{"compound": "Cu", "space_group": "Fm-3m", "system": "C-H pair (interstitial C and interstitial H), 108-site supercell, 2.73 Å apart, sharing 2 host neighbours, C beside 6 Cu, H beside 6 Cu", "method": "RPBE on rescaled r²SCAN geometries", "remark": "not checked against measurements", "E_bind (> 0 attractive, < 0 repulsive) [eV]": -0.040}